{"formula": "CdTe3", "sg": "P-3m1", "case": "(01-16) face", "xc": "r2SCAN+D4", "remark": "perhaps lowered by a distortion", "surface energy [J/m2]": 0.04}
{"formula": "Zn2RaAs2", "sg": "I4/mmm", "xc": "HSE06", "calculated least direct gap [eV]": 0.95, "calculated band gap with spin-orbit coupling [eV]": 0.32}